Simulation summary

crystal  space group  functional  result
Ni2PtP  Cmcm  r²SCAN  ε_2 at 0.5 eV excluding the intraband (Drude) term 44; ε_2 at 0.75 eV excluding the intraband (Drude) term 42; ε_2 at 1 eV excluding the intraband (Drude) term 34; ε_2 at 1.25 eV excluding the intraband (Drude) term 26; ε_2 at 1.5 eV excluding the intraband (Drude) term 25; ε_2 at 2 eV excluding the intraband (Drude) term 19
Ti4AgIn  No. 65  r²SCAN  ε_2 at 3 eV excluding the intraband (Drude) term 17; ε_2 at 5 eV excluding the intraband (Drude) term 6.7
ErCdGa  No. 189  r²SCAN  ε_2 at 0.5 eV excluding the intraband (Drude) term 22; ε_2 at 0.75 eV excluding the intraband (Drude) term 31; ε_2 at 1 eV excluding the intraband (Drude) term 41; ε_2 at 1.25 eV excluding the intraband (Drude) term 33; ε_2 at 1.5 eV excluding the intraband (Drude) term 30; ε_2 at 2 eV excluding the intraband (Drude) term 26
BaPa4O10  No. 139  r²SCAN  ε_2 at 0.5 eV excluding the intraband (Drude) term 26; ε_2 at 0.75 eV excluding the intraband (Drude) term 7.8; ε_2 at 1 eV excluding the intraband (Drude) term 3.6; ε_2 at 1.25 eV excluding the intraband (Drude) term 2.7; ε_2 at 1.5 eV excluding the intraband (Drude) term 0.96; ε_2 at 2 eV excluding the intraband (Drude) term 0.85
manganese aluminum  No. 141  r²SCAN  ε_2 at 0.5 eV excluding the intraband (Drude) term 31; ε_2 at 0.75 eV excluding the intraband (Drude) term 32; ε_2 at 1 eV excluding the intraband (Drude) term 30; ε_2 at 1.25 eV excluding the intraband (Drude) term 27; ε_2 at 1.5 eV excluding the intraband (Drude) term 23; ε_2 at 2 eV excluding the intraband (Drude) term 17
Rb6HgO2  No. 162  r2SCAN+rVV10  ε_2 at 3 eV excluding the intraband (Drude) term 1.4; ε_2 at 5 eV excluding the intraband (Drude) term 2.0
In2Ga3Bi2  No. 12  r2SCAN+rVV10  ε_2 at 3 eV excluding the intraband (Drude) term 13; ε_2 at 5 eV excluding the intraband (Drude) term 3.0
Y3ScPt12  No. 123  r²SCAN  ε_2 at 3 eV excluding the intraband (Drude) term 18; ε_2 at 5 eV excluding the intraband (Drude) term 11
Sr2LaInO  No. 123  r2SCAN+rVV10  ε_2 at 0.5 eV excluding the intraband (Drude) term 23; ε_2 at 0.75 eV excluding the intraband (Drude) term 17; ε_2 at 1 eV excluding the intraband (Drude) term 17; ε_2 at 1.25 eV excluding the intraband (Drude) term 18; ε_2 at 1.5 eV excluding the intraband (Drude) term 21; ε_2 at 2 eV excluding the intraband (Drude) term 15
RuCu3Zn4  No. 123  r²SCAN  ε_2 at 3 eV excluding the intraband (Drude) term 10; ε_2 at 5 eV excluding the intraband (Drude) term 8.5
Pr5Ge3C  No. 193  r²SCAN  ε_2 at 0.5 eV excluding the intraband (Drude) term 31; ε_2 at 0.75 eV excluding the intraband (Drude) term 26; ε_2 at 1 eV excluding the intraband (Drude) term 25; ε_2 at 1.25 eV excluding the intraband (Drude) term 19; ε_2 at 1.5 eV excluding the intraband (Drude) term 16; ε_2 at 2 eV excluding the intraband (Drude) term 15
PtGeSe  No. 14  r²SCAN  ε_2 at 3 eV excluding the intraband (Drude) term 22; ε_2 at 5 eV excluding the intraband (Drude) term 9.3
Ba2Cu3Al5  No. 72  r²SCAN  ε_2 at 3 eV excluding the intraband (Drude) term 11; ε_2 at 5 eV excluding the intraband (Drude) term 5.2
Sr3Pd2Si4  C2/m  r²SCAN  ε_2 at 0.5 eV excluding the intraband (Drude) term 31; ε_2 at 0.75 eV excluding the intraband (Drude) term 24; ε_2 at 1 eV excluding the intraband (Drude) term 11; ε_2 at 1.25 eV excluding the intraband (Drude) term 9.9; ε_2 at 1.5 eV excluding the intraband (Drude) term 13; ε_2 at 2 eV excluding the intraband (Drude) term 11
Yb2Au3Sn2  No. 166  r²SCAN  ε_2 at 0.5 eV excluding the intraband (Drude) term 79; ε_2 at 0.75 eV excluding the intraband (Drude) term 62; ε_2 at 1 eV excluding the intraband (Drude) term 41; ε_2 at 1.25 eV excluding the intraband (Drude) term 31; ε_2 at 1.5 eV excluding the intraband (Drude) term 29; ε_2 at 2 eV excluding the intraband (Drude) term 26
Ca2Ni6GeC  No. 166  r²SCAN  ε_2 at 3 eV excluding the intraband (Drude) term 9.1; ε_2 at 5 eV excluding the intraband (Drude) term 5.4
Ho3Cu4Sn4  No. 71  r²SCAN  ε_2 at 0.5 eV excluding the intraband (Drude) term 33; ε_2 at 0.75 eV excluding the intraband (Drude) term 23; ε_2 at 1 eV excluding the intraband (Drude) term 18; ε_2 at 1.25 eV excluding the intraband (Drude) term 16; ε_2 at 1.5 eV excluding the intraband (Drude) term 24; ε_2 at 2 eV excluding the intraband (Drude) term 17
La2GeAs  Cmcm  r2SCAN+rVV10  ε_2 at 0.5 eV excluding the intraband (Drude) term 17; ε_2 at 0.75 eV excluding the intraband (Drude) term 14; ε_2 at 1 eV excluding the intraband (Drude) term 17; ε_2 at 1.25 eV excluding the intraband (Drude) term 13; ε_2 at 1.5 eV excluding the intraband (Drude) term 8.9; ε_2 at 2 eV excluding the intraband (Drude) term 11
Sc2CS  No. 194  r²SCAN  ε_2 at 3 eV excluding the intraband (Drude) term 7.6; ε_2 at 5 eV excluding the intraband (Drude) term 7.8
Gd2Co17  No. 166  r²SCAN  ε_2 at 3 eV excluding the intraband (Drude) term 18; ε_2 at 5 eV excluding the intraband (Drude) term 5.8
Sc3ZnC  No. 74  r²SCAN  ε_2 at 3 eV excluding the intraband (Drude) term 14; ε_2 at 5 eV excluding the intraband (Drude) term 9.3
Ho2RhIn8  No. 123  r²SCAN  ε_2 at 3 eV excluding the intraband (Drude) term 12; ε_2 at 5 eV excluding the intraband (Drude) term 6.8
Ni2IrZn6  P-3m1  r²SCAN  ε_2 at 3 eV excluding the intraband (Drude) term 11; ε_2 at 5 eV excluding the intraband (Drude) term 8.9
Sc2N  No. 166  r²SCAN  ε_2 at 3 eV excluding the intraband (Drude) term 5.5; ε_2 at 5 eV excluding the intraband (Drude) term 6.1